First-principles data

formula, case, theory, remark, result
InGaZnO4 (amorphous), "In atom (bonded to 5 O; to 4 O without the defect; 3.68 Å from the defect) at interstitial H (charge -1; as a hydroxyl; nearest metals Ga at 2.4 Å, In at 2.6 Å, Ga at 2.7 Å, Zn at 2.8 Å and In at 3.3 Å)", HSE06 on r²SCAN geometries, "such values missed their lab check, which had only other elements; a learned potential made the glass; it may ionize in a larger cell; metals trap two of the electrons, and in HSE06 such forms are almost never as stable as charge +1", C_Q (e²qQ/h) of ¹¹⁵In -207 MHz
perovskite polymorph of BaZrO3, "(110) film at -2% biaxial strain, space group Imma, pseudocubic axes a ≤ b", DFT (PBEsol), not checked against measurements, "unit cell parameter a 4.169 Å; lattice parameter b 4.169 Å; lattice constant c 4.094 Å; formula-unit volume 71.12 Å³; average M–X–M angle between connected octahedra 168.4 degrees; largest deviation of α, β or γ from 90° 2.0 degrees"
"AlN(10-10), with one F on each top Al and one H on each top N, after adsorbing 8.6 HF per nm²", surface unit cell of 0.93 nm², r²SCAN+rVV10, "a rebuilt layer, which a real surface needn't reach", "mean q_Bader(N) before modification, lifted surface N bonded to 2 added H atoms -2.09 e; mean Bader charge of lifted surface N bonded to 2 H from the added atoms, after modification -1.27 e; mean interatomic distance r(N–Al) in the unmodified structure for back bonds that remain intact when surface N binds 2 added H and is lifted 1.893 Å; average length of the remaining back bonds to Al on the modified surface, for lifted surface N binding 2 added H 1.987 Å"
reaction Ti(CH3)Cl3(g) + Si2H6(g) → Ti(SiH3)(CH3)Cl2(g) + SiH3Cl(g), -, transition-state theory with Eckart tunneling on CCSD(T)//ωB97X-D3(BJ), "not checked against measurements; its basis overbinds saddles with such heavy atoms, so the barrier is probably too low", log10 of the high-pressure-limit rate constant (cm³ molecule⁻¹ s⁻¹) at 100 °C -40.4; log10 of the high-pressure-limit rate constant (cm³ molecule⁻¹ s⁻¹) at 200 °C -35.0; log10 of the high-pressure-limit rate constant (cm³ molecule⁻¹ s⁻¹) at 300 °C -31.5; log10 of the high-pressure-limit rate constant (cm³ molecule⁻¹ s⁻¹) at 400 °C -29.0
gas-phase dissociative electron attachment e⁻ + AlMe2(CH2SiMe3) → AlMe2⁻ + CH2SiMe3, -, r²SCAN-D4//ωB97X-D3(BJ), not checked against measurements, thermochemical threshold at 0 K 2.62 eV
gaseous HfCl3(StBu), name: (tert-butanethiolato)trichlorohafnium, ωB97X-D3(BJ), -, max. bond angle Cl-Hf-S 113 degrees
amorphous phase of HfSiO4, "reaction Hf-O + NH3 → Hf-NH2 + H-O of one molecule with one Hf-O bond, before reaction, molecule adjacent to a single bond of length 1.93 Å selected for low TS energy, target Hf bound to 6 O, departing O bound to 2 Hf with a bond angle of 144°", r²SCAN+rVV10, a learned potential made the glass; other bonds change too, Bader atomic charge Q of the attacked hafnium centre 2.56 e; QTAIM charge of the leaving O atom -1.25 e; AIM charge on the nitrogen atom from the reactant molecule -1.36 e; net atomic charge of the transferred H from Bader analysis 0.50 e
Pd adatom on freestanding monolayer 1T-HfS2, -, r²SCAN+rVV10+SOC, depends on the cell's size; such values missed their lab check, (2+/+) thermodynamic transition level above the valence band edge -0.46 eV; (2+/+) thermodynamic transition level below the conduction band edge 2.02 eV; CTL (+2/+1) w.r.t. vacuum -7.10 eV